At the r2SCAN level, B at the Σ9 (114)[11̄0] symmetric tilt grain boundary in fcc Ir (interstitial impurity, 3.19 impurity atoms per nm²) (remark: a lower structure may exist) shows a minimum B-Ir internuclear distance of 2.06 angstrom, a Bader charge qB of the B impurity of 0.45 e and an additional expansion perpendicular to the boundary plane vs. the clean boundary of 0.11 angstrom.